Calculated properties

Formula, Symmetry, System, Theory, Remark, Result
CrB-type calcium monosilicide, Cmcm, -, PBE, -, density of states within about 0.2 eV of the Fermi level 0.448 states/eV per atom
AgAlPtRu, F-43m, -, LDA, -, density of states within about 0.2 eV of the Fermi level 0.934 states/eV per atom; mean Fermi velocity 3.320 10⁵ m/s
N2SiTa, P3m1, -, PBEsol, -, density of states within about 0.2 eV of the Fermi level 0.687 states/eV per atom; mean Fermi velocity 2.082 10⁵ m/s; shear modulus (Hill average) 133.7 GPa; Young's modulus (Hill average) 342.1 GPa; elastic constant C11 447.9 GPa; elastic constant C12 154.4 GPa
Al2Ti, Fm-3m, -, PBEsol, -, density of states within about 0.2 eV of the Fermi level 0.635 states/eV per atom; mean Fermi velocity 4.149 10⁵ m/s; shear modulus (Hill average) 8.05 GPa; Young's modulus (Hill average) 23.33 GPa; elastic constant C11 87.84 GPa; elastic constant C12 69.36 GPa
L12 Pd3Sc, -, -, LDA, -, density of states within about 0.2 eV of the Fermi level 0.641 states/eV per atom; mean Fermi velocity 3.746 10⁵ m/s
L21 AlPd2Sc, -, on the lattice of ScPd2Ga, AM05, -, density of states within about 0.2 eV of the Fermi level 0.475 states/eV per atom; mean Fermi velocity 6.326 10⁵ m/s
AlCu, Pm-3m, on the lattice of NiAl, MS2, -, density of states within about 0.2 eV of the Fermi level 0.267 states/eV per atom; mean Fermi velocity 8.787 10⁵ m/s
rock salt lanthanum phosphide, -, +0.75% uniaxial strain along [001], PBE+D3, -, "density of states within about 0.2 eV of the Fermi level 0.091 states/eV per atom; energy relative to the unstrained cell 0.676 meV/atom; uniaxial stress, positive in tension 1.179 GPa"
Mo2Ta, P-3m1, on the lattice of WMo2, PBEsol, -, "density of states within about 0.2 eV of the Fermi level 0.494 states/eV per atom; mean Fermi velocity 7.662 10⁵ m/s; Drude plasma energy (mean over directions) 8.024 eV; Drude plasma energy (in the basal plane) 7.889 eV; Drude plasma energy (along c) 8.286 eV; resistivity times mean free path, ρλ (mean over directions) 7.077 10⁻¹⁶ Ω m²"
β-lithium aluminide, Fd-3m, +1% uniaxial strain along [110], LDA, -, "density of states within about 0.2 eV of the Fermi level 0.172 states/eV per atom; mean Fermi velocity 5.518 10⁵ m/s; energy relative to the unstrained cell 0.439 meV/atom; uniaxial stress, positive in tension 0.932 GPa"
GePd2Si, P4/mmm, -, LDA, -, density of states within about 0.2 eV of the Fermi level 0.481 states/eV per atom; mean Fermi velocity 6.631 10⁵ m/s
ClNi, Fm-3m, -, r²SCAN, -, density of states within about 0.2 eV of the Fermi level 0.754 states/eV per atom; mean Fermi velocity 3.033 10⁵ m/s; spin polarisation near the Fermi level -100 %; largest spin moment on one atom 0.932 μB
alpha-diplatinum silicide, -, +3% biaxial strain in the (001) plane, revPBE, -, "density of states within about 0.2 eV of the Fermi level 0.495 states/eV per atom; mean Fermi velocity 5.882 10⁵ m/s; energy relative to the unstrained cell 12.27 meV/atom; mean in-plane stress, positive in tension -1.103 GPa"
InCu, P4/nmm, on the lattice of TiCu, rev-vdW-DF2, -, density of states within about 0.2 eV of the Fermi level 0.295 states/eV per atom; mean Fermi velocity 10.00 10⁵ m/s
hexagonal rhenium diboride, -, at 12 GPa, revPBE, -, density of states within about 0.2 eV of the Fermi level 0.206 states/eV per atom
AgCdSb, F-43m, on the lattice of MgAgSb, LDA, -, density of states within about 0.2 eV of the Fermi level 0.291 states/eV per atom; mean Fermi velocity 9.553 10⁵ m/s
hexagonal close-packed magnesium metal, -, -, RPBE, -, density of states within about 0.2 eV of the Fermi level 0.420 states/eV per atom; mean Fermi velocity 9.255 10⁵ m/s
AlInSi, F-43m, -, PBEsol+D3(BJ), -, density of states within about 0.2 eV of the Fermi level 0.251 states/eV per atom; mean Fermi velocity 9.710 10⁵ m/s
InPPt5, P4/mmm, -, r²SCAN, -, density of states within about 0.2 eV of the Fermi level 0.173 states/eV per atom
OsB2, P63/mmc, -, r²SCAN, -, density of states within about 0.2 eV of the Fermi level 0.308 states/eV per atom
In3STe2, P-3m1, on the lattice of Pb3STe2, PBE, -, density of states within about 0.2 eV of the Fermi level 0.521 states/eV per atom
CsCl-type TaW, -, -, PBE, -, "density of states within about 0.2 eV of the Fermi level 0.730 states/eV per atom; mean Fermi velocity 6.772 10⁵ m/s; Drude plasma energy (mean over directions) 7.927 eV; resistivity times mean free path, ρλ (mean over directions) 6.236 10⁻¹⁶ Ω m²"
Ti2AlC MAX phase, P63/mmc, +2% biaxial strain in the (0001) plane, vdW-DF, -, density of states within about 0.2 eV of the Fermi level 0.337 states/eV per atom
CaRh2Si2, I4/mmm, -, r²SCAN, -, density of states within about 0.2 eV of the Fermi level 0.288 states/eV per atom
CuAl4, I4/mmm, -, PBE+rVV10L, -, density of states within about 0.2 eV of the Fermi level 0.347 states/eV per atom
B1 zinc(II) selenide, -, -, LDA, doubtful, density of states within about 0.2 eV of the Fermi level 0.237 states/eV per atom
AlB2-type YB2, P6/mmm, -, r²SCAN, -, "density of states within about 0.2 eV of the Fermi level 0.283 states/eV per atom; mean Fermi velocity 6.584 10⁵ m/s; Drude plasma energy (mean over directions) 5.183 eV; Drude plasma energy (in the basal plane) 5.378 eV; Drude plasma energy (along c) 4.768 eV; resistivity times mean free path, ρλ (mean over directions) 12.34 10⁻¹⁶ Ω m²"
CGeTi2 MAX phase, P63/mmc, "+1.5% uniaxial strain along [0001], other dimensions held", LDA (VWN), -, density of states within about 0.2 eV of the Fermi level 0.402 states/eV per atom
GePt2Si, P4/mmm, -, LDA, -, density of states within about 0.2 eV of the Fermi level 0.481 states/eV per atom; mean Fermi velocity 6.777 10⁵ m/s
AlB2-type ZrB2, P6/mmm, -, vdW-DF-cx, -, "density of states within about 0.2 eV of the Fermi level 0.103 states/eV per atom; Drude plasma energy (mean over directions) 4.388 eV; Drude plasma energy (in the basal plane) 4.454 eV; Drude plasma energy (along c) 4.253 eV; resistivity times mean free path, ρλ (mean over directions) 23.18 10⁻¹⁶ Ω m²; resistivity times mean free path, ρλ (in the basal plane) 22.41 10⁻¹⁶ Ω m²"
Ti2Cd, I4/mmm, "+1.6% biaxial strain in the (001) plane, other dimensions held", PBEsol, -, "density of states within about 0.2 eV of the Fermi level 0.658 states/eV per atom; mean Fermi velocity 2.692 10⁵ m/s; Drude plasma energy (mean over directions) 3.125 eV; Drude plasma energy (along c) 3.059 eV; resistivity times mean free path, ρλ (mean over directions) 17.65 10⁻¹⁶ Ω m²; resistivity times mean free path, ρλ (in the basal plane) 15.48 10⁻¹⁶ Ω m²"
CHfRuW, P-6m2, on the lattice of HfWAlC, optB86b-vdW, -, density of states within about 0.2 eV of the Fermi level 0.531 states/eV per atom